Calculated properties

CsKV2Cl6 (P63/mmc) by r2SCAN+rVV10 → enthalpy of formation -2.02 eV/atom
double perovskite AgBr₆Cs₂In by optB86b-vdW → enthalpy of formation -1.20 eV/atom
Ag₅BiS₄ (No. 36) by r2SCAN+D4 → enthalpy of formation -0.19 eV/atom
Pd₂Pt₆Rh (No. 71) by GGA-PBE → enthalpy of formation -0.01 eV/atom
LaZrPN4 (P21/m) by r2SCAN+rVV10 → enthalpy of formation -1.52 eV/atom
BO₃Y (No. 155) by r²SCAN → enthalpy of formation -3.32 eV/atom
AgBr₆MnSb (No. 34) by r2SCAN+U+rVV10 → enthalpy of formation -0.77 eV/atom
Pt2ZrAl (P63/mmc) by r²SCAN → enthalpy of formation -1.24 eV/atom
O₃TiV (No. 62) by GGA-PBE → enthalpy of formation -2.44 eV/atom
GaAlS3 (Cc) by r²SCAN → enthalpy of formation -1.03 eV/atom
Pd₂SnSr₂ (No. 43) by r²SCAN → enthalpy of formation -0.79 eV/atom
BeCuS₂ (No. 122) by r²SCAN → enthalpy of formation -0.67 eV/atom
Be₃Mn₄Ni₃Si₂ (No. 187) by r²SCAN → enthalpy of formation -0.29 eV/atom
scheelite-type NH4ReO4 (I41/a) by r2SCAN+rVV10 → enthalpy of formation -1.19 eV/atom; vs observed: formation enthalpy -945.6 kJ/mol (298 K)
BBeLiO₃ (No. 9) by r²SCAN → enthalpy of formation -2.65 eV/atom
CaGe (Cmcm) by r²SCAN → enthalpy of formation -0.74 eV/atom
ZnNi2TeO6 (R3) by r²SCAN → enthalpy of formation -1.26 eV/atom
K₂LiSb₂Sc (No. 115) by PBE0 → enthalpy of formation -0.82 eV/atom
AsMnOY (No. 129) by r²SCAN → enthalpy of formation -2.15 eV/atom
half-Heusler BiLuPt by r²SCAN → enthalpy of formation -1.10 eV/atom
Li4SnO4 (Cmcm) by r²SCAN → enthalpy of formation -2.01 eV/atom
Cs₃Ni₂O₅ (No. 8) by r2SCAN+rVV10 → enthalpy of formation -1.22 eV/atom
MnFe2Co3 (P-62m) by r²SCAN → enthalpy of formation 0.14 eV/atom
FOSb (No. 62) by r²SCAN → enthalpy of formation -1.89 eV/atom
B₂LiLuO₆Rb₂ (No. 164) by HSE → enthalpy of formation -2.51 eV/atom
Rh4Pt4Sb (Cmmm) by r²SCAN → enthalpy of formation -0.10 eV/atom
Bi₂GaMnO₆ (No. 7) by r2SCAN+U+rVV10 → enthalpy of formation -1.71 eV/atom
Cl₆MnTl₂ (No. 82) by r2SCAN+U → enthalpy of formation -1.14 eV/atom
FeGe₂Li₃Y₃ (No. 189) by GGA-PBE → enthalpy of formation -0.33 eV/atom
cubic BaO₃Th by r²SCAN → enthalpy of formation -3.53 eV/atom
CaNiO₃ (No. 62) by r2SCAN+U → enthalpy of formation -1.75 eV/atom
Ca₂O₆ScV (No. 14) by r²SCAN → enthalpy of formation -3.24 eV/atom